Computed values

* Hf0.5Zr0.5O2:(Ca,W) in the polar Pca2₁ phase, on 3.12% and 3.12% of cation sites respectively, fully relaxed Hf15Zr15CaWO64 supercell, one special quasi-random structure: r²SCAN+rVV10 ECN of W 6.3, mean bond distance of W to its bonded neighbours 1.970 Å, ECN of O 3.3, mean bond distance of O to its bonded neighbours 2.128 Å